Within r2SCAN meta-GGA, CaZn2Si2O7·H2O in Aea2 is found to have an electron effective mass of 0.46 m_e.